First-principles data

1. Sc<sub>6</sub>Ru<sub>5</sub>Co [Immm, orthorhombic], (001)-oriented surface, t<sub>film</sub> = 13.4 Å: HISS density of electronic states g(E) within roughly 0.2 eV on either side of the Fermi level 0.386 states/eV per atom
2. BaRh<sub>2</sub>Zn [R3m, rhombohedral]: rev-vdW-DF2 density of electronic states g(E) within roughly 0.2 eV on either side of the Fermi level 1.037 states/eV per atom, Fermi-surface average of v<sub>F</sub> 1.946 10⁵ m/s
3. NbPt<sub>2</sub> [Immm, orthorhombic]: HISS density of electronic states g(E) within roughly 0.2 eV on either side of the Fermi level 0.406 states/eV per atom, Fermi-surface average of v<sub>F</sub> 8.009 10⁵ m/s
4. ZrInSeS [R3m], (11-20) surface, 3.6 Å film: PBEsol density of electronic states g(E) within roughly 0.2 eV on either side of the Fermi level 0.425 states/eV per atom
5. ordered InP<sub>0.2</sub>As<sub>0.8</sub> [I4/mmm, tetragonal], (100)-oriented surface, t<sub>film</sub> = 6.0 Å: PBEsol density of electronic states g(E) within roughly 0.2 eV on either side of the Fermi level 0.755 states/eV per atom
6. Ni<sub>6</sub>Zn<sub>2</sub>C [Fm-3m, cubic]: r2SCAN+rVV10 density of electronic states g(E) within roughly 0.2 eV on either side of the Fermi level 0.185 states/eV per atom
7. Y<sub>3</sub>ScAg<sub>2</sub> [P4/mmm, tetragonal], (101)-oriented surface, t<sub>film</sub> = 17.0 Å: r2SCAN+D3(BJ)-ATM density of electronic states g(E) within roughly 0.2 eV on either side of the Fermi level 0.993 states/eV per atom
8. Sc6PtTe2 [P-62m]: PBEsol density of electronic states g(E) within roughly 0.2 eV on either side of the Fermi level 1.212 states/eV per atom, G<sub>VRH</sub> 31.40 GPa, VRH Young's modulus 83.67 GPa, C11 117.9 GPa, C12 86.21 GPa, C13 55.74 GPa
9. AlB2-type TaB2 [P6/mmm]: PBEsol density of electronic states g(E) within roughly 0.2 eV on either side of the Fermi level 0.327 states/eV per atom, Fermi-surface average of v<sub>F</sub> 8.884 10⁵ m/s
10. LaRuGe<sub>3</sub> [I4mm, tetragonal], (100)-oriented surface, t<sub>film</sub> = 6.6 Å: SG4 density of electronic states g(E) within roughly 0.2 eV on either side of the Fermi level 0.552 states/eV per atom
11. Ba<sub>3</sub>FeSb<sub>2</sub>O<sub>6</sub> [P-3m1, trigonal], (10-10)-oriented surface, t<sub>film</sub> = 15.0 Å: PBEsol (remark: not the ground state) density of electronic states g(E) within roughly 0.2 eV on either side of the Fermi level 0.398 states/eV per atom, spin polarisation in the vicinity of the Fermi level -54.33 %, largest local spin magnetic moment μ<sub>spin</sub> 3.461 μB
12. PtAg<sub>5</sub> [P4/mmm, tetragonal]: rev-vdW-DF2 density of electronic states g(E) within roughly 0.2 eV on either side of the Fermi level 0.347 states/eV per atom
13. TiPd<sub>2</sub>Sn, (100)-oriented slab, t<sub>film</sub> ≈ 8 Å, surface ∥ parent {110}_tet, Rh replacing the outermost Pd: PBEsol density of electronic states g(E) within roughly 0.2 eV on either side of the Fermi level 0.880 states/eV per atom, spin polarisation in the vicinity of the Fermi level 25.60 %, largest local spin magnetic moment μ<sub>spin</sub> 0.685 μB
14. Ag<sub>7</sub>In<sub>3</sub> [C2/m, monoclinic], (100)-oriented surface, t<sub>film</sub> = 7.3 Å: r²SCAN density of electronic states g(E) within roughly 0.2 eV on either side of the Fermi level 0.454 states/eV per atom
15. CrRh8 [I4/mmm]: r²SCAN density of electronic states g(E) within roughly 0.2 eV on either side of the Fermi level 0.961 states/eV per atom
16. TaWS<sub>3</sub>Se [Pm, monoclinic], freestanding sheet, 2L: vdW-DF2 density of electronic states g(E) within roughly 0.2 eV on either side of the Fermi level 0.431 states/eV per atom
17. Zr<sub>2</sub>TiN [Immm, orthorhombic], (010)-oriented surface, t<sub>film</sub> = 4.1 Å: vdW-DF-C09 density of electronic states g(E) within roughly 0.2 eV on either side of the Fermi level 0.731 states/eV per atom
18. WCr, (001)-oriented slab, ca. 12 Å thick, outermost tungsten exchanged for molybdenum: PBEsol density of electronic states g(E) within roughly 0.2 eV on either side of the Fermi level 0.930 states/eV per atom
19. PtCu<sub>3</sub>Zn [C2/m, monoclinic], (001)-oriented surface, t<sub>film</sub> = 16.5 Å: r²SCAN density of electronic states g(E) within roughly 0.2 eV on either side of the Fermi level 0.337 states/eV per atom
20. SnMoSe<sub>4</sub> [Cm, monoclinic]: r2SCAN+rVV10 density of electronic states g(E) within roughly 0.2 eV on either side of the Fermi level 0.412 states/eV per atom
21. Ti<sub>2</sub>NbSn [Ama2, orthorhombic], (110)-oriented surface, t<sub>film</sub> = 6.4 Å: r²SCAN density of electronic states g(E) within roughly 0.2 eV on either side of the Fermi level 1.109 states/eV per atom
22. Ti<sub>2</sub>VFe [P4/mmm, tetragonal]: PBEsol density of electronic states g(E) within roughly 0.2 eV on either side of the Fermi level 1.174 states/eV per atom, Fermi-surface average of v<sub>F</sub> 3.112 10⁵ m/s, G<sub>VRH</sub> 66.58 GPa, VRH Young's modulus 177.0 GPa, C11 295.6 GPa, C12 117.5 GPa
23. ZrTiTe<sub>3</sub> [P2<sub>1</sub>/m, monoclinic]: HSE06 density of electronic states g(E) within roughly 0.2 eV on either side of the Fermi level 0.184 states/eV per atom
24. Mg<sub>5</sub>Pt<sub>3</sub> [I4/mcm, tetragonal], (101)-oriented surface, t<sub>film</sub> = 4.7 Å: LDA (remark: doubtful) density of electronic states g(E) within roughly 0.2 eV on either side of the Fermi level 0.361 states/eV per atom
25. ZrTiMoPd [F-43m, cubic], (110)-oriented surface, t<sub>film</sub> = 6.8 Å: r2SCAN+SOC density of electronic states g(E) within roughly 0.2 eV on either side of the Fermi level 0.928 states/eV per atom
26. Y<sub>2</sub>PdGa [P4/mmm, tetragonal], (110)-oriented surface, t<sub>film</sub> = 12.4 Å: r²SCAN (remark: doubtful) density of electronic states g(E) within roughly 0.2 eV on either side of the Fermi level 0.635 states/eV per atom
27. Y<sub>3</sub>RhIn<sub>2</sub>Al<sub>3</sub> [P-62m, hexagonal], (10-10)-oriented surface, t<sub>film</sub> = 12.3 Å: LDA density of electronic states g(E) within roughly 0.2 eV on either side of the Fermi level 0.817 states/eV per atom
28. MnFe<sub>2</sub>Ni<sub>2</sub> [R-3m, rhombohedral], (0001)-oriented surface, t<sub>film</sub> = 8.0 Å: LDA density of electronic states g(E) within roughly 0.2 eV on either side of the Fermi level 1.277 states/eV per atom, spin polarisation in the vicinity of the Fermi level -47.16 %, largest local spin magnetic moment μ<sub>spin</sub> 3.068 μB
29. Ta<sub>2</sub>CN [P-6m2, hexagonal], (11-20)-oriented surface, t<sub>film</sub> = 4.5 Å: LDA (remark: doubtful) density of electronic states g(E) within roughly 0.2 eV on either side of the Fermi level 0.724 states/eV per atom
30. LaCuIrGe<sub>2</sub> [I-4m2, tetragonal], (100)-oriented surface, t<sub>film</sub> = 8.3 Å: r²SCAN density of electronic states g(E) within roughly 0.2 eV on either side of the Fermi level 0.550 states/eV per atom
31. SrMgPt<sub>2</sub>Zn [I-4m2, tetragonal]: r²SCAN density of electronic states g(E) within roughly 0.2 eV on either side of the Fermi level 0.349 states/eV per atom
32. CrRu2 [C2/m]: HSE06 density of electronic states g(E) within roughly 0.2 eV on either side of the Fermi level 0.650 states/eV per atom